DFT results

| crystal | space group | method | result |
|---|---|---|---|
| CsMgMnCl6 | C2 | r2SCAN+U+rVV10 | energy above hull (E_hull) 52 meV atom⁻¹; density 2.61 g cm⁻³ |
| BaPt3GeP | Cmcm, No. 63 | r²SCAN | average interband dielectric loss factor ε″ over the 800–2500 nm band 14 |
| Rb4PaNp3O12 | C2/m, No. 12 | r²SCAN | formation energy from the elements -3.05 eV per atom |
| YNi2Ir3 | P6/mmm, No. 191 | r²SCAN | mean atomic volume 15.6 A^3/atom |
| Bi3PS3 | P21/m, No. 11 | HSE06 | theoretical bandgap 0.82 eV |
| CdSb2F8 | C2/m, No. 12 | r2SCAN+rVV10 | electric field gradient V_zz at Cd 5.07 ×10²¹ V/m²; η_Q(Cd) 0.69; electric field gradient V_zz at Sb -32.3 ×10²¹ V/m²; η_Q(Sb) 0.18; magnitude of C_Q(Sb) 423 MHz; Sb NQR frequency ν_NQR (highest line) 126 MHz |
| C13H8Br2ClN3O2 | P-1, No. 2 | r2SCAN+rVV10 | mean atomic volume 11.6 A^3/atom |
| BaCu4P10 | R3m | r²SCAN | energy above hull (E_hull) 15 meV atom⁻¹; cohesive energy (E_coh) 3.77 eV per atom; density 4.08 g cm⁻³ |
| FrLi(NH2)2 | P6222, No. 180 | r²SCAN | r2SCAN gap without SOC 2.43 eV |
| La2Y2Ru | C2/m | r²SCAN | electronic DOS at the Fermi energy 0.93 per eV per atom |
| Ca3Rh6Sn5 | Pmmn | r²SCAN | 4d-projected electron count per Rh site in the occupied bands 8.6; centre of gravity of the occupied Rh 4d states with respect to the Fermi energy -2.31 eV; 5s-projected electron count per Sn site in the occupied bands 1.5; centre of gravity of the occupied Sn 5s states with respect to the Fermi energy -7.79 eV; 5p-projected electron count per Sn site in the occupied bands 2.8; centre of gravity of the occupied Sn 5p states with respect to the Fermi energy -3.03 eV |
| Li2Ca3Al | P-3m1, No. 164 | r²SCAN | minimum lithium–calcium bond distance d_min 3.23 Å; minimum calcium–aluminum bond distance d_min 3.29 Å |
| Ba2SrIrO6 | Fm-3m | r²SCAN | electron effective mass m* 1.10 m_0 |
| TiAlGe | P4/nmm, No. 129 | r²SCAN | 3d-projected electron count per Ti site in the occupied bands 3.0; centre of gravity of the occupied Ti 3d states with respect to the Fermi energy -1.48 eV; 3p-projected electron count per Al site in the occupied bands 1.9; centre of gravity of the occupied Al 3p states with respect to the Fermi energy -4.09 eV; 4s-projected electron count per Ge site in the occupied bands 1.3; centre of gravity of the occupied Ge 4s states with respect to the Fermi energy -8.85 eV |
| platinum disulfide | Pbca, No. 61 | r2SCAN+rVV10 | elastic stiffness C11 221 GPa; elastic stiffness C12 21.2 GPa; elastic stiffness C13 23.3 GPa; elastic stiffness C22 279 GPa; elastic stiffness C23 17.8 GPa; elastic stiffness C33 34.7 GPa |
| MgPuI6 | P-31m, No. 162 | r2SCAN+rVV10 | splitting between the top valence band and the next same-spin band 0.07 eV |